Computed values

Formula	Symmetry	Case	Method	Remark	Result
Sr2LaPtO6	P21/c	300 K	DFT (r2SCAN)	-	lattice contribution to the thermal conductivity 2.3 W/(m K); lattice contribution to thermal conductivity in the isotopically pure limit 2.3 W/(m K); κph with boundary scattering for 100 nm grains 1.8 W/(m K); thermal diffusivity of the lattice 0.99 mm²/s; CV/V 2.35 MJ/(m³ K); mode-heat-capacity-weighted average anharmonic linewidth as a percentage of frequency 3.6
Zn3(BO3)(PO4)	Cm	-	DFT (r2SCAN)	signs depend on the cell's orientation	piezo constant e11 0.25 C/m²; piezo constant e12 0.15 C/m²; piezo constant e13 0.03 C/m²; piezo constant e15 -0.78 C/m²; piezo constant e24 0.31 C/m²; piezo constant e26 0.09 C/m²
alpha-Ti2Se	-	-	DFT (r2SCAN)	-	net magnetic moment μ 0.00 μ_B/atom
Zn3WN4	I-42m	-	DFT (r2SCAN)	-	energy above hull (E_hull) 11 meV/atom; cohesive energy of the solid 4.35 eV atom⁻¹; mass density 7.46 g/cm^3; spin-orbit-corrected formation energy per atom -0.403 eV atom⁻¹
PbCuAsO4	P-1	-	DFT (r2SCAN)	-	centre of the most intense infrared absorption band 780 1/cm; IIR of the strongest band 745 km/mol; infrared intensity sum 3914 km/mol; wavenumber of the highest-lying longitudinal polar phonon 867 1/cm
CaTiTeO6	P-31c	-	DFT (r2SCAN)	-	rms vibrational amplitude of calcium along a single axis at T = 298 K 0.087 Å; rms vibrational amplitude of titanium along a single axis at T = 298 K 0.080 Å; rms vibrational amplitude of tellurium along a single axis at T = 298 K 0.066 Å; rms vibrational amplitude of oxygen along a single axis at T = 298 K 0.085 Å
CuInZrSeS2	Cmcm	-	DFT (r2SCAN)	-	ε∞ 11.4; ionic permittivity 55.6; index of refraction (n) 3.38; birefringence magnitude 0.357; reflectance R (hν < Eg) 0.296; electronic part of the polarisability (αel) 24.9 Å³ per formula unit
BiPtSe	P213	-	PBEsol + spin-orbit coupling	-	temperature coefficient of resistance (TCR) at 300 K 0.35 % per K; 77 K resistivity 10 μΩ·cm; resistivity of a 8 nm nanowire along the most favorable of the three axes at 300 K 86 μΩ·cm; current-weighted carrier mean free path ℓ (300 K) 5.2 nm; transport relaxation time τtr (Drude model, 300 K) 8.6 fs; electronic part of the thermal conductivity at 300 K derived from the electrical resistivity via the W–F law 14 W/(m K)
Ba2Ca2Sb2O	I4/mmm	300 K	r2SCAN+rVV10	-	intragrain lattice thermal conductivity along a for a grain size of 100 nm 2.9 W/(m K); intragrain lattice thermal conductivity along b for a grain size of 100 nm 2.9 W/(m K); intragranular κ_lat along the c axis (grain size 100 nm) 0.89 W/(m K)
MnPtPaO6	C2/c	300 K	DFT (r2SCAN)	-	intragrain lattice thermal conductivity along a for a grain size of 100 nm 4.7 W/(m K); intragrain lattice thermal conductivity along b for a grain size of 100 nm 3.3 W/(m K); intragranular κ_lat along the c axis (grain size 100 nm) 3.5 W/(m K)
MnP2O7	P21	600 K	r2SCAN+U	-	intragrain lattice thermal conductivity along a for a grain size of 100 nm 2.9 W/(m K); intragrain lattice thermal conductivity along b for a grain size of 100 nm 1.9 W/(m K); intragranular κ_lat along the c axis (grain size 100 nm) 2.3 W/(m K)
BaAu2SiS4	I222	electrons in the conduction band	r2SCAN + spin-orbit coupling	-	max. power factor/τ (T = 300 K) 2.4 ×10¹⁰ W/(m K² s); max. power factor/τ (T = 600 K) 8.3 ×10¹⁰ W/(m K² s); max. power factor/τ (T = 900 K) 17 ×10¹⁰ W/(m K² s)
RbLi2(NH2)3	Cmcm	holes	r2SCAN + spin-orbit coupling	-	thermopower S with 1e+18 carriers/cm³ at 300 K 655 μV K⁻¹; thermopower S with 1e+19 carriers/cm³ at 300 K 457 μV K⁻¹; thermopower S with 1e+20 carriers/cm³ at 300 K 262 μV K⁻¹; thermopower S with 1e+21 carriers/cm³ at 300 K 86 μV K⁻¹
LiAlSe2	Pna21	-	DFT (r2SCAN)	-	ε∞ 4.55; ionic permittivity 2.37; index of refraction (n) 2.13; birefringence magnitude 0.039; reflectance R (hν < Eg) 0.131; electronic part of the polarisability (αel) 12.0 Å³ per formula unit
HfPtAl	P-62m	-	DFT (r2SCAN)	-	temperature coefficient of resistance (TCR) at 300 K 0.35 % per K; 77 K resistivity 12 μΩ·cm; resistivity of a 8 nm nanowire along the most favorable of the three axes at 300 K 39 μΩ·cm; current-weighted carrier mean free path ℓ (300 K) 3.1 nm; transport relaxation time τtr (Drude model, 300 K) 6.2 fs; electronic part of the thermal conductivity at 300 K derived from the electrical resistivity via the W–F law 12 W/(m K)
Sr2CdZnO2S2	P3m1	-	DFT (r2SCAN)	-	lattice vibrational free energy at 50 K 40 meV/atom; lattice vibrational free energy at 100 K 36 meV/atom; lattice vibrational free energy at 200 K 19 meV/atom; lattice vibrational free energy at 298 K -8 meV/atom; lattice vibrational free energy at 600 K -132 meV/atom; lattice vibrational free energy at 1000 K -354 meV/atom